DFT results

[mBEEF] Fe3Al (Fm-3m), Hf substituting for Al, 1 in 8: DOS near EF (about ±0.4 eV) = 0.781 states/eV per atom, spin polarisation in the vicinity of the Fermi level = -51.96 %, net spin magnetisation per cell = 58.88 μB, largest local magnetic moment (spin contribution) = 2.628 μB
[DFT-HSE06] mercury(II) tellurite (HgTeO3) (P-1), Ga atom occupying a Hg lattice site (Ga_Hg) (5-fold site), 1 in 8 (remark: doubtful: two programs disagree under PBEsol): ΔE_sub = -2.01 eV
[DFT (LDA)] CaRh2Y (P4/mmm), (110) face, 9.5 Å film (remark: doubtful: it includes the strain energy of another functional's geometry): surface energy per unit area = 1.55 J m-2
[DFT-HSE06] As2Se4Sr (P1): average volume per atom = 30.1 Å^3/atom
[DFT-HSE06] Mo2Te8TiW (P-6m2), I atom occupying a Te lattice site (I_Te) (site 1 of 4), 1 in 24: DOS near EF (about ±0.4 eV) = 0.244 states/eV per atom
[HSEsol] C4HfNb5 (C2/m), (100) face, 19.9 Å film (remark: doubtful: it includes the strain energy of another functional's geometry): surface energy per unit area = 2.53 J m-2
[DFT (LDA)] PdSbSr (I4_1md): DOS near EF (about ±0.4 eV) = 0.454 states/eV per atom
[DFT-r2SCAN] Pb2CdSnSe4 (P2/m), neutral Se-on-Cd antisite, 32-atom cell, from the pure elements (remark: doubtful): E_form = 2.21 eV
[DFT (LDA)] Ir3Ta (R-3m), (0001) face, 17.8 Å film (remark: doubtful: it includes the strain energy of another functional's geometry): surface energy per unit area = 3.49 J m-2
[PET-MAD-S 1.6 (machine-learned potential)] Al2ScSi (I-4m2), (100) face, 3.9 Å film: surface energy per unit area = 1.22 J m-2
[SG4] Cu2S4SiSr (I-42m), (100) face, 9.2 Å film: ionization potential = 4.84 eV
[DFT-r2SCAN] Al2Cu5V (Pmmm), neutral Cu vacancy (Vac_Cu) (next to 4 Al, 2 Cu and 2 V), 32-atom cell, from the pure elements: E_form = 0.88 eV